Calculated properties

Compound	Case	Functional	Remark	Fermi contact term of the ⁶⁹Ga nucleus [MHz]	Smallest-magnitude principal value of the ⁶⁹Ga hyperfine tensor [MHz]	Intermediate-magnitude principal component of the gallium-69 hyperfine interaction [MHz]	⁶⁹Ga hyperfine principal value (largest in magnitude) [MHz]
Ga$_{2}$O$_{3}$ in the amorphous phase	Ga atom (neighbours O at 1.83, 1.88, 1.89 and 1.89 Å; H at 2.19 Å; nearest metal Ga at 2.82 Å; 2.07 Å from the defect) at an O vacancy holding one H (charge 0; as H on metal; the missing O was bonded to 3 Ga; nearest metals Ga at 1.9 Å, Ga at 2.1 Å, Ga at 2.1 Å, Ga at 3.1 Å and Ga at 3.6 Å)	LAK on r²SCAN geometries	not checked against measurements; a learned potential made the glass; the isotropic part lacks core polarization; this form is never the stable one in HSE06	266	260	260	277
a-GaZnO (Ga:Zn = 2:1)	Ga atom (neighbours O at 1.83, 1.85 and 1.93 Å; nearest metal Zn at 2.96 Å; 1.9 Å from the defect) with the most spin in its sphere at an O vacancy holding one H (charge 0; as H on metal; the missing O was bonded to 2 Ga and 1 Zn; nearest metals Ga at 1.7 Å, Ga at 1.9 Å, Zn at 2.0 Å, Zn at 3.1 Å and Ga at 3.3 Å)	LAK on r²SCAN geometries	not checked against measurements; a learned potential made the glass; it may ionize in a larger cell; the isotropic part lacks core polarization; this form is never the stable one in HSE06	3076	2991	2993	3244
InGaZnO$_{4}$ in the amorphous phase	Ga atom (neighbours O at 1.83, 1.89 and 1.94 Å; nearest metal Zn at 2.87 Å; 1.92 Å from the defect) with the most spin in its sphere at an O vacancy holding one H (charge 0; as H on metal; the missing O was bonded to 1 Ga and 2 Zn; nearest metals Ga at 1.9 Å, Zn at 1.9 Å, Zn at 2.2 Å, Zn at 3.4 Å and Ga at 3.8 Å)	LAK on r²SCAN geometries	not checked against measurements; a learned potential made the glass; it may ionize in a larger cell; the isotropic part lacks core polarization; this form is never the stable one in HSE06	3748	3677	3680	3888